Simulation summary

r2SCAN+rVV10 predicts that TlLiTe₂ (I4̄2d) has an energy separation ΔE to the next valence band of 0.00 eV.
r2SCAN+rVV10 gives GeTe (Pmmn) an energy separation ΔE to the next valence band of 0.65 eV.
r²SCAN gives NaSnO(AsO4) (C2/c) an energy separation ΔE to the next valence band of 0.17 eV.
r2SCAN+rVV10 gives Pb₄SrS₅ (Immm) an energy separation ΔE to the next valence band of 0.38 eV.